At the r2SCAN+rVV10 level, Zr3Se4 in P6_3/m shows a reflectance (450 nm) of 28 %, a reflectance (550 nm) of 28 %, a reflectance (633 nm) of 28 % and a reflectance (650 nm) of 29 %.

According to r²SCAN, Sr2Zn3InGa4 in P-4m2 has a reflectance (450 nm) of 56 %, a reflectance (550 nm) of 57 %, a reflectance (633 nm) of 53 % and a reflectance (650 nm) of 54 %.

According to r²SCAN, SrMg2Pt in Cmcm has a reflectance (450 nm) of 52 %, a reflectance (550 nm) of 56 %, a reflectance (633 nm) of 65 % and a reflectance (650 nm) of 67 %.

At the r²SCAN level, Ti2TaMo in F-43m shows a reflectance (450 nm) of 47 %, a reflectance (550 nm) of 51 %, a reflectance (633 nm) of 54 % and a reflectance (650 nm) of 55 %.

At the r2SCAN+rVV10 level, Ta2NbSe6 in C2/m shows a reflectance (450 nm) of 23 %, a reflectance (550 nm) of 43 %, a reflectance (633 nm) of 45 % and a reflectance (650 nm) of 45 %.

At the r²SCAN level, Sc13Ni6In in R-3m shows a reflectance (450 nm) of 49 %, a reflectance (550 nm) of 53 %, a reflectance (633 nm) of 56 % and a reflectance (650 nm) of 56 %.

According to r²SCAN, Nb2Cu in P4/nmm has a reflectance (450 nm) of 60 %, a reflectance (550 nm) of 59 %, a reflectance (633 nm) of 61 % and a reflectance (650 nm) of 62 %.

According to r²SCAN, Hf4Co7Si6 in Im-3m has a reflectance (450 nm) of 52 %, a reflectance (550 nm) of 49 %, a reflectance (633 nm) of 58 % and a reflectance (650 nm) of 59 %.

At the r²SCAN level, MgCo2Al9 in P6/mmm shows a reflectance (450 nm) of 62 %, a reflectance (550 nm) of 61 %, a reflectance (633 nm) of 53 % and a reflectance (650 nm) of 52 %.

At the r²SCAN level, ZrCuAg in P-6m2 shows a reflectance (450 nm) of 60 %, a reflectance (550 nm) of 61 %, a reflectance (633 nm) of 64 % and a reflectance (650 nm) of 63 %.

According to r²SCAN, CaYAuGa in P4mm has a reflectance (450 nm) of 48 %, a reflectance (550 nm) of 58 %, a reflectance (633 nm) of 62 % and a reflectance (650 nm) of 62 %.

At the r²SCAN level, Zr5Ge2Si2 in Cmce shows a reflectance (450 nm) of 44 %, a reflectance (550 nm) of 46 %, a reflectance (633 nm) of 48 % and a reflectance (650 nm) of 49 %.

According to r²SCAN, BaAu12Ga6 in R-3m has a reflectance (450 nm) of 66 %, a reflectance (550 nm) of 72 %, a reflectance (633 nm) of 75 % and a reflectance (650 nm) of 75 %.

According to r²SCAN, Ca2AgAl in P4/mmm has a reflectance (450 nm) of 44 %, a reflectance (550 nm) of 53 %, a reflectance (633 nm) of 61 % and a reflectance (650 nm) of 64 %.

At the r²SCAN level, Rh4SnSb in Cmcm shows a reflectance (450 nm) of 51 %, a reflectance (550 nm) of 62 %, a reflectance (633 nm) of 62 % and a reflectance (650 nm) of 61 %.

According to r²SCAN, Th3In5 in Cmcm has a reflectance (450 nm) of 58 %, a reflectance (550 nm) of 59 %, a reflectance (633 nm) of 58 % and a reflectance (650 nm) of 58 %.

According to r²SCAN, Y2Cu2B2CN in P4mm has a reflectance (450 nm) of 36 %, a reflectance (550 nm) of 44 %, a reflectance (633 nm) of 57 % and a reflectance (650 nm) of 58 %.

At the r²SCAN level, Na2AgPbF6 in R3 shows a reflectance (450 nm) of 4 %, a reflectance (550 nm) of 1 %, a reflectance (633 nm) of 1 % and a reflectance (650 nm) of 3 %.

According to r²SCAN, Ti2Ni9Si in P4/mmm has a reflectance (450 nm) of 63 %, a reflectance (550 nm) of 61 %, a reflectance (633 nm) of 65 % and a reflectance (650 nm) of 67 %.

At the r2SCAN+rVV10 level, TlSe-type InGaSe2 shows a reflectance (450 nm) of 34 %, a reflectance (550 nm) of 32 %, a reflectance (633 nm) of 29 % and a reflectance (650 nm) of 29 %.

According to r²SCAN, DyPdSn in Pnma has a reflectance (450 nm) of 38 %, a reflectance (550 nm) of 43 %, a reflectance (633 nm) of 49 % and a reflectance (650 nm) of 50 %.

At the r²SCAN level, Cu4AuGe in Imma shows a reflectance (450 nm) of 57 %, a reflectance (550 nm) of 63 %, a reflectance (633 nm) of 71 % and a reflectance (650 nm) of 72 %.

According to r²SCAN, FeNi3P2 in Ibam has a reflectance (450 nm) of 46 %, a reflectance (550 nm) of 51 %, a reflectance (633 nm) of 53 % and a reflectance (650 nm) of 53 %.

At the r²SCAN level, Pd5ZnIn2 in Pbam shows a reflectance (450 nm) of 54 %, a reflectance (550 nm) of 62 %, a reflectance (633 nm) of 67 % and a reflectance (650 nm) of 69 %.

At the r²SCAN level, Rh3In4 in R-3m shows a reflectance (450 nm) of 40 %, a reflectance (550 nm) of 52 %, a reflectance (633 nm) of 60 % and a reflectance (650 nm) of 60 %.

According to r²SCAN, Zn2GaAl6 in C2/m has a reflectance (450 nm) of 91 %, a reflectance (550 nm) of 91 %, a reflectance (633 nm) of 91 % and a reflectance (650 nm) of 91 %.

At the r2SCAN+rVV10 level, Ba4Bi5As2 in P2/m shows a reflectance (450 nm) of 42 %, a reflectance (550 nm) of 49 %, a reflectance (633 nm) of 51 % and a reflectance (650 nm) of 52 %.

According to r²SCAN, TaNbGe in Pnma has a reflectance (450 nm) of 50 %, a reflectance (550 nm) of 54 %, a reflectance (633 nm) of 55 % and a reflectance (650 nm) of 55 %.

According to r²SCAN, LaHfZrIr2 in I-4m2 has a reflectance (450 nm) of 43 %, a reflectance (550 nm) of 50 %, a reflectance (633 nm) of 54 % and a reflectance (650 nm) of 54 %.

According to r²SCAN, La2MgIr4Sb3 in P-4m2 has a reflectance (450 nm) of 45 %, a reflectance (550 nm) of 46 %, a reflectance (633 nm) of 47 % and a reflectance (650 nm) of 46 %.

According to r²SCAN, LaRhCu4 in Cmmm has a reflectance (450 nm) of 59 %, a reflectance (550 nm) of 65 %, a reflectance (633 nm) of 65 % and a reflectance (650 nm) of 65 %.

According to r²SCAN, Sr4InGa2 in R-3m has a reflectance (450 nm) of 61 %, a reflectance (550 nm) of 60 %, a reflectance (633 nm) of 57 % and a reflectance (650 nm) of 57 %.